crystal & space group & system & functional & remark & result & measured \\
\hline
AgCuAl$_2$Te$_4$ & I$\bar{4}$, tetragonal & +3% equibiaxial strain in (100), other strain components zero & LDA & - & calculated direct band gap 0.679 eV & - \\
Cu3Au-type MnZn$_3$ & - & - & HSE06 & not the ground state & minimum optical phonon frequency ω$_{min}$ at the Γ point (imaginary modes negative) 133.6 cm⁻¹ & - \\
LaZr$_3$ & P4/mmm, tetragonal & - & r2SCAN & without LO-TO splitting & ω$_{max}$(Γ) 186 cm⁻¹ & - \\
germanium dioxide (GeO$_2$) & Fm$\bar{3}$m, cubic & - & r2SCAN & doubtful: the gap is so narrow that the bands may be crossed or inverted & calculated direct band gap 2.070 eV & GeO2 (rutile, P42/mnm): band gap = 4.68 eV \\
strontium pyrotantalate (Sr$_2$Ta$_2$O$_7$) & C2/m, monoclinic & - & PBEsol & without LO-TO splitting & ω$_{max}$(Γ) 874 cm⁻¹ & - \\
CsAgPbF$_6$ & P312, trigonal & - & optB88-vdW & - & electron effective mass 1.03 m₀ & - \\
BaSc$_2$AgZn & I4mm, tetragonal & - & AM05 & - & cell volume per atom 26.0 Å³/atom & - \\
Cd$_3$S$_2$Se & P31m, trigonal & - & HSE06 & - & calculated E$_{gap}$ 1.93 eV & - \\
Li$_2$SrTiO$_4$ & I$\bar{4}$2m, tetragonal & with the lattice vectors of Li$_2$BaTiO$_4$ & PBEsol & - & static dielectric constant κ 12.4 & - \\
Nb$_6$IrSn & Pm$\bar{3}$, cubic & - & HSE06 & - & minimum optical phonon frequency ω$_{min}$ at the Γ point (imaginary modes negative) 112.3 cm⁻¹ & - \\
Tl2TeCl2Br4 & I4/m & - & HSE06 & - & calculated E$_{gap}$ 2.94 eV & - \\
Ti$_4$Pt$_4$SiGe$_3$ & P$\bar{4}$3m, cubic & - & PBEsol & - & speed of sound (shear waves, polycrystal) 2.603 km/s; θ$_D$ from the mean sound velocity 337.2 K & - \\
Ta$_2$Ru$_2$IrCo$_3$ & C2/m, monoclinic & - & PET-OMat-S (machine-learned potential) & - & E$_f$ -0.26 eV/atom & - \\
GaAl$_3$As$_2$PSb & Pm, monoclinic & - & PET-OMat-S (machine-learned potential) & - & E$_f$ -0.35 eV/atom & - \\
magnesium germanium nitride (MgGeN$_2$) & I$\bar{4}$2d, tetragonal & at p = 9 GPa & r2SCAN & - & cell length a 4.618 angstrom; lattice parameter c 8.369 angstrom; calculated density 4.650 g/cc; average nearest-neighbor distance 1.895 angstrom; d$_{min}$(Ge–first shell) 1.846 angstrom; longest Ge bond length in the first coordination shell 1.846 angstrom & MgGeN2 (Pna21) at ambient pressure: density = 4.41 g/cm³ (X-ray density, X-ray powder diffraction) \\
Cs3VO2S2 & Imm2 & - & HSE06 & - & calculated E$_{gap}$ 3.38 eV & - \\